formula  case  method  remark  result
bare W(110) slab  SiH2I2 adsorbed on a full inhibitor layer of butanethiol (bound by BuSH → C4H9S* + ½ H2; 6.1 per nm²), less one molecule per cell,, 1.48 nm² periodic slab model  optB88-vdW//r2SCAN+rVV10  not checked against measurements; the reference layer relaxed to a lower form  molecular adsorption energy (negative if bound) -0.56 eV
amorphous HfO2 with 6.7 OH per nm²  methoxo(methyl)bis(methylcyclopentadienyl)hafnium adsorbed on a full inhibitor layer of ethanol (bound by EtOH + OH* → C2H5O* + H2O; 5.9 per nm²), 1.19 nm² cell  transition-state theory on rev-vdW-DF2//r2SCAN+rVV10  not checked against measurements; one patch of a glass that a learned potential made; with estimated vibrations  Arrhenius activation energy of molecular desorption (250 °C) 0.60 eV; log10 of the rate constant of molecular desorption in s⁻¹ (150 °C) 11.5; log10 of the rate constant of molecular desorption in s⁻¹ (250 °C) 12.9
bare Ru(0001) slab  reaction Cu(hfac)2 → Cu(hfac)* + hfac* (Cu(hfac)2 = bis(hexafluoroacetylacetonato)copper), 1.57 nm² periodic slab model  rev-vdW-DF2//r2SCAN+rVV10  not checked against measurements  reaction energy (from the separated reactants to the adsorbed products) -4.02 eV
amorphous SiO₂ with 4.1 OH/nm²  dicarbonyl(cyclopentadienyl)(ethyl)ruthenium adsorbed on a full inhibitor layer of acetic acid (bound by AcOH + OH* → C2H3O2* + H2O; 3.4 per nm²), less one molecule per cell,, 1.45 nm² periodic slab model  transition-state theory on HSE06-D3(BJ)//r2SCAN+rVV10  not checked against measurements; one patch of a glass that a learned potential made; the slab has a lower form; with estimated vibrations  Arrhenius activation energy of molecular desorption (250 °C) 0.62 eV; log10 of the rate constant of molecular desorption in s⁻¹ (150 °C) 10.5; log10 of the rate constant of molecular desorption in s⁻¹ (250 °C) 11.9; log10 of the rate constant of molecular desorption in s⁻¹ (350 °C) 12.9
bare Cu(111)  reaction Ru(EtCp)(dmpd) → C14H19Ru* + H* (by C-H scission; Ru(EtCp)(dmpd) = (2,4-dimethylpentadienyl)(ethylcyclopentadienyl)ruthenium) at a full inhibitor layer of acetylacetone (enol) (bound by Hacac → C5H7O2* + ½ H2; 2.7 per nm²), 1.48 nm² cell  r2SCAN+rVV10  not checked against measurements; an unconfirmed saddle; the inhibitors move aside, over an unknown barrier  transition-state energy (relative to the separated reactants) 1.50 eV; activation barrier (from the adsorbed state) 2.22 eV; shift of the transition-state energy by the inhibitor (inhibited less uninhibited surface, each at its best site) 1.57 eV
pristine (100) surface of TiN  reaction Ru(EtCp)(NC4H4) → C11H12NRu* + H* (by C-H scission, on the surface's metal atoms; Ru(EtCp)(NC4H4) = (ethylcyclopentadienyl)(pyrrolyl)ruthenium) at a full inhibitor layer of butanethiol (bound by BuSH → C4H9S* + ½ H2; 5.6 per nm²), 1.78 nm² supercell, gas pressure 10 Pa  transition-state theory on rev-vdW-DF2//r2SCAN+rVV10  not checked against measurements; a structure isn't fully relaxed; from a constrained structure, not a true saddle; its electronic state is in doubt; the inhibitors move aside, over an unknown barrier; the reference layer relaxed to a lower form; with estimated vibrations  Arrhenius activation energy of the reaction from the adsorbed state (250 °C) 6.30 eV; log10 of the rate constant of the reaction from the adsorbed state in s⁻¹ (250 °C) -47.6